Simulation summary

compound & space group & theory & result \\
\hline
cubic CTa3V3 & Fd-3m & r2SCAN meta-GGA & Ta 5d orbital occupancy per atom 3.9; Ta 5d-band center vs. E_F (occupied states) -2.40 eV; V 3d orbital occupancy per atom 4.0; V 3d-band center vs. E_F (occupied states) -1.51 eV; C 2p orbital occupancy per atom 3.3; C 2p-band center vs. E_F (occupied states) -4.41 eV \\
orthorhombic Cu4Zn5Zr2 & Fmmm & r2SCAN meta-GGA & ρλ along the worst axis 45.1 ×10⁻¹⁶ Ω m² \\